First-principles data

Crystal	Space group	System	Functional	Remark	Result
wurtzite AlN	P63mc	vacancy of N next to interstitial H, charge -2, Cs symmetry, local vibrational mode: the highest of 3	PBEsol at r2SCAN's lattice	-	harmonic wavenumber 2021 cm-1
bare Mo(110)	-	Ru atom (bonded to 6 C, and to 4 Mo of the surface) of intact adsorbed RuCp2, coverage 0.89 per nm²	PBEsol ΔSCF on r2SCAN+rVV10 geometries	not checked against measurements; partly dissociated, with a bond stretched by over 18%; less sure for a transition metal in a compound	core-level Ru 3d5/2 binding-energy shift (relative to Ru bonded to 10 C in gaseous RuCp2, after adding the adsorbate-free surface's work function) -1.22 eV
cubic MgO	Fm3̄m, no. 225	F substitutional on O next to a Sc substitutional on Mg (F_O–Sc_Mg), charge 0, spin 1, about Cs symmetry	r2SCAN on HSE06 geometries	the ground state is unsure	net spin on all the F atoms 0.16 electrons; net spin on all the Mg atoms 0.51 electrons; net spin on all the O atoms 0.39 electrons; net spin on all the Sc atoms 0.94 electrons
third transition state in the aqueous cleavage of the Si-N bond of Si(OH)2F-NHSiH3 (a cluster model of silicon nitride) by F⁻ with NH4⁺	-	3 further explicit waters, etchant at 1 mol/L, its parts already together, associative path; at this point: Si-N breaks and H transfer	ωB97M-V/SMD//B3LYP-D4	-	Si-N Wiberg bond order (bond to the leaving group) 0.13; intrinsic atomic orbital charge on the central Si 2.00 e; intrinsic atomic orbital charge on the leaving N -0.99 e
sphalerite ZnTe	-	P substitutional on Te (P_Te), charge -1, Td symmetry, local vibrational mode: the highest of 2, 3-fold degenerate	RPBE at r2SCAN's lattice	-	harmonic wavenumber (64-site cell, one k-point) 342 cm-1
reactant complex of the gas-phase protolysis Cu(iPr-amd) + HN(CH3)2 → Cu(N(CH3)2) + HiPr-amd	-	singlet; HiPr-amd: N,N'-diisopropylacetamidine, iPr-amd: N,N'-diisopropylacetamidinate	r2SCAN-D4//ωB97X-D3(BJ)	not checked against measurements	enthalpy at 298 K relative to the separated reactants -149.3 kJ/mol
zinc-blende CdTe	F4̄3m, no. 216	Al interstitial defect (Alᵢ)	DD-RSH-CAM	-	distance from the Al atom to its nearest neighbour, Te (charge +3) 2.63 Å
S-doped InN (P63mc, 1.39% of N sites substituted, 4.5×10²⁰ cm⁻³)	-	periodic array of neutral dopants, at the undoped r2SCAN lattice, no spin-orbit coupling	LAK on r2SCAN geometries	the same calculation in HSE06 missed its lab check	calculated change in the band gap on doping (between the host-like band edges) 0.021 eV
hydroxylated m-HfO₂(1̄11) with 2.3 terminal and 2.3 bridging OH per nm²	-	reaction O-H* + O-GaMe2* → (O)2GaMe* + CH4 (later ligand exchange; following O-H* + GaMe3 → O-GaMe2* + CH4; the grafted Ga is bonded to one O and one OH of the surface), 1.31 nm² cell	r2SCAN+rVV10	this method missed its lab check on barriers	activation barrier 1.65 eV; reverse barrier (from the adsorbed products) 1.27 eV
amorphous In-Ga-Zn oxide (In:Ga:Zn = 1:1:4)	-	O atom (of those within 4 Å) whose 1s level changes most at an O vacancy (charge +2)	LAK ΔSCF on r2SCAN geometries	not checked against measurements; a learned potential made the glass; without the cell's charged background, about 0.2 eV higher per unit of positive charge; some sites include a lasting rearrangement of the glass	core-level O 1s binding-energy shift (relative to its element's mean in the defect-free film, mean over 24 sites) 0.40 eV; core-level O 1s binding-energy shift (relative to its element's mean in the defect-free film, lowest of 24 sites) -0.69 eV; core-level O 1s binding-energy shift (relative to its element's mean in the defect-free film, highest of 24 sites) 1.31 eV; core-level O 1s binding-energy shift (relative to its element's mean in the defect-free film, mean over the 4 sites where it's bonded to 1 Ga and 3 Zn) 0.62 eV; core-level O 1s binding-energy shift (relative to its element's mean in the defect-free film, mean over the 5 sites where it's bonded to 1 In, 1 Ga and 1 Zn) 0.23 eV; core-level O 1s binding-energy shift (relative to its element's mean in the defect-free film, mean over the 4 sites where it's bonded to 4 Zn) 0.33 eV
a-InGaZnO (In:Ga:Zn = 3:1:1)	-	O atom (bonded to 3 In; 2.80 Å from the defect) at an O vacancy holding two H (charge 0; as two H on metals; the missing O was bonded to 1 In and 2 Ga; nearest metals Ga at 2.0 Å, Ga at 2.2 Å, In at 2.7 Å, In at 3.4 Å and In at 3.6 Å)	r2SCAN	not checked against measurements; a learned potential made the glass; with the core hole its sign may differ	initial-state O 1s binding-energy shift (relative to its element's mean in the defect-free film) -0.59 eV; initial-state O 1s binding-energy shift (relative to the same atom without the defect) 0.09 eV
Rh(acac)3* ⟶ Rh(acac)2* + acac* over Rh(111) at an acac precoverage of 0.6 nm⁻²	-	1.57 nm² cell, acac: acetylacetonate	rev-vdW-DF2	this method missed its lab check on clean surfaces' barriers; an earlier saddle may be higher	activation barrier from the adsorbed reactant 1.53 eV
anatase TiO2 (I41/amd) with Zr on 3.12% of the Ti sites (9.1×10²⁰ cm⁻³)	-	periodic array of neutral dopants, at the undoped r2SCAN lattice, no spin-orbit coupling	r2SCAN	not checked against measurements	number of free carriers per dopant in the host's bands 0.00
SrTiO₃ glass	-	reaction Ti-O + HF → Ti-F + H-O of one molecule with one Ti-O bond, at one 1.8 Å bond picked as typical, with the attacked Ti bonded to 4 O, and the leaving O to 1 Ti and 3 Sr at angles of 109°, 114° and 124° to the bond	PBE0-D3(BJ) on r2SCAN+rVV10 geometries	a learned potential made the glass; the molecule falls apart with no barrier; the attacked bond doesn't fully break	calculated gap of the cell at Γ (in the product) 5.28 eV
isolated F adatom on the bare TaC(100) surface	-	-	RPBE	not checked against measurements	adsorption energy from the free atom (negative if bound) -5.087 eV
amorphous In-Ga mixed oxide with a molar In-to-Ga ratio of 1:1	-	Ga atom (bonded to 4 O; 1.78 Å from the defect) at an O vacancy (charge +2; the missing O was bonded to 1 In and 2 Ga; nearest metals Ga at 1.8 Å, Ga at 2.3 Å, In at 2.5 Å, In at 3.1 Å and In at 3.4 Å)	r2SCAN	such values missed their lab check; a learned potential made the glass	quadrupole coupling C_Q of ⁷¹Ga 9.4 MHz; field-gradient asymmetry η 0.88
α-cristobalite SiO₂(101) surface with 4.9 single silanol groups per nm²	-	band of the O-H stretch of weakly hydrogen-bonded OH bonded to Si (the higher in wavenumber of 2 such; one mode per cell) at the reacting site before the step Mg-O-H* + Hf(NMe2)4 → Mg-O-Hf(NMe2)3* + HNMe2 (earlier: MgCp2 binds at O-H and loses Cp as CpH, then H2O replaces the grafted group's Cp with OH, releasing CpH), 1.6 nm² cell	r2SCAN+rVV10	not checked against measurements; other bonds also changed, which the equation doesn't show	infrared intensity (per cell, field normal to the surface) 12 km/mol
the reaction SiH3Br* → SiH3* + Br* on Sc/Si-terminated ScSi(010) (axes c < a < b)	-	-	rev-vdW-DF2	this method missed its lab check; the saddle has no imaginary mode on a rigid slab; it probably has a faster way to split; the saddle is mainly another motion than the bond's breaking	activation barrier from the adsorbed reactant 0.01 eV; energy of the transition state relative to the gas-phase reactant -1.70 eV
hexagonal MoP	P6̄m2, no. 187	free-standing (112̄0) slab, 0.65 nm thick,, 4 atomic layers, with 5.6 O atoms/nm² adsorbed in an ordered layer on the top face	PBEsol on rescaled r2SCAN geometries	not checked against measurements	adsorption energy per O atom (against ½ O2, negative if bound, without zero-point energy) -3.29 eV
Sn-substituted Pbca HfO₂ (antipolar orthorhombic), Sn/(all cations) = 6.25%	-	clamped to the polar phase's (111) plane at 0% biaxial strain, in its own lowest orientation, one quasi-random Hf30Sn2O64 cell	r2SCAN+rVV10	-	mean Bader charge of Sn 2.60 e; mean Bader charge of Hf 2.73 e; mean Bader charge of O -1.36 e
the reaction Ru(tmm)(CO)3* + O* → Ru(CO)3* + CH2C(CH2)CH2O* on Ru(10-11)	-	tmm: trimethylenemethane	r2SCAN+rVV10//rev-vdW-DF2	the same calculation in rev-vdW-DF2 missed its lab check; only an estimate, as no saddle converged	activation barrier from the separately adsorbed reactants 1.79 eV
otherwise clean Si(001)-2x1 strained in plane by +1.5%	-	reaction SiH2Cl* → SiHCl* + H* (decomposition of an adsorbed fragment; the group's H moves to a surface Si atom that is two bonds from its site) at the two atoms of one dimer (Si-SiH2Cl and Si-Cl), 2.44 nm² cell	r2SCAN+rVV10	this method missed its lab check on barriers; a bare dimer is flat rather than buckled in some state; a ligand bridges two atoms, which the equation doesn't show; a spin crossing wasn't calculated; a state may be no true minimum; its electronic state is in doubt; on this stretched face a flat dimer may be lower; the reference surface relaxed to a lower form	reverse barrier 0.75 eV
Cr adatom on freestanding pristine 1H-WSe₂ monolayer, biaxially stretched by 6%	-	-	HSE06+rVV10 on r2SCAN+rVV10 geometries	not checked against measurements; the top is a crossing of two electronic states; a trap on the path costs more to leave	barrier to pass through the sheet from where it lands 1.08 eV
oxidative attack of H₂O₂ on the Si–Si bond of SiH(SiH₃)₂–SiH₃ (a cluster representing silicon) in water	-	2 further explicit waters, etchant at 1 mol/L, multistep oxidation	ωB97M-V/SMD//B3LYP-D4	this method missed its lab check	Gibbs energy of the reactant complex relative to the separated reactants (25 °C) 27.8 kJ/mol; Gibbs energy of the first transition state relative to the separated reactants (Si-O forms, 25 °C) 121.9 kJ/mol; Gibbs energy of the intermediate relative to the separated reactants (with the bond whole, 25 °C) 110.8 kJ/mol; Gibbs energy of the second transition state relative to the separated reactants (Si-O forms, Si-Si breaks, O-O breaks and H transfer, 25 °C) 129.5 kJ/mol; Gibbs energy of the product complex relative to the separated reactants (25 °C) -455.3 kJ/mol
pre-reactive complex of the abstraction In(CH₃)₃ + F → In(CH₂)(CH₃)₂ + HF in the gas phase	-	doublet	ωB97M-V//ωB97X-D3(BJ)	not checked against measurements	enthalpy at 298 K relative to the separated reactants -262.5 kJ/mol
O vacancy with added H and F near the interface of amorphous Al2O3 on β-Ga2O3(-201)	-	1.1 Å into the amorphous Al2O3 from interface 1	HISS	one site in one model; a lower structure may be missing; its depth differs with its charge; not checked against measurements	binding energy (positive if bound) relative to a free H atom and a free F atom (charge +2 before and after) 9.42 eV; binding energy (positive if bound) relative to a free H atom and a free F atom (Fermi level at the VBM of β-Ga2O3) 9.42 eV; binding energy (positive if bound) relative to a free H atom and a free F atom (Fermi level at mid-gap of β-Ga2O3) 9.42 eV
gas-phase reaction MoO2Br2 + Si(OH)3(Si(OH)3) → MoO2(Si(OH)3)Br + SiBr(OH)3	-	second reactant: a molecular model of an oxygen vacancy, which is an Si-Si bond; surface modeled: silica	r2SCAN-D4//ωB97X-D3(BJ) (ωB97X-V for some structures)	not checked against measurements; another of the model's groups binds in the highest saddle, which may lie too low; a far lower saddle may exist	activation enthalpy at 298 K (from separated reactants, singlet path) 81.0 kJ/mol
gaseous AlMe(iPr)	-	name: isopropyl(methyl)aluminium	binary-encounter-Bethe (BEB) theory on G0W0 levels//ωB97X-D3(BJ)	not checked against measurements	electron energy at the peak of the ionization cross section 65 eV
C	Fd-3m	Al on C's site at the Lomer edge dislocation, Burgers vector 1/2⟨110⟩, line along ⟨110⟩, glide plane (001), core structure: 5/7 ring, one defect per 10.1 Å of line	r2SCAN	not checked against measurements; the crystal between the cell's cores is strongly sheared	transition level above the bulk valence band (0/-1, at the core) 0.64 eV; transition level above the bulk valence band (0/-1, in the bulk) 0.64 eV
CH₂CNH* on Al-terminated NiAl(100)	-	-	rev-vdW-DF2	this method missed its lab check	adsorption energy (negative if bound) -3.41 eV; formation energy (against CH4(g), NH3(g) and H2(g)) 0.89 eV
reaction Cu(cyclo[CCH2CH2CHCHCH2CH2CH])(hfac)* → Cu(hfac)* + cyclo[CCH2CH2CHCHCH2CH2CH]* on Al/Cu-terminated θ-CuAl2(101)	-	hfac: hexafluoroacetylacetonate	harmonic transition-state theory on optB88-vdW//rev-vdW-DF2	the same calculation in rev-vdW-DF2 missed its lab check on barriers; the saddle has no imaginary mode on a rigid slab; the barrier may be too low, as DFT didn't follow the whole path	log10 of the forward rate constant in s⁻¹ (200 °C) 9.4; log10 of the forward rate constant in s⁻¹ (300 °C) 10.0; log10 of the forward rate constant in s⁻¹ (400 °C) 10.4; log10 of the backward rate constant in s⁻¹ (300 °C, per site at unit coverages) 5.2
α-Al₂O₃	-	Ca substitutional on Al next to a Zr substitutional on Al (Ca_Al–Zr_Al), charge -1, spin 1/2, about C3 symmetry, nucleus: Ca with 6 O at 2.09 to 2.29 Å, part of the defect, 2.84 Å from the atom with the most spin	r2SCAN on HSE06 geometries	-	quadrupole coupling eQVzz/h of ⁴³Ca -4.42 MHz; net spin on the atom (in its Voronoi cell) 0.056 electrons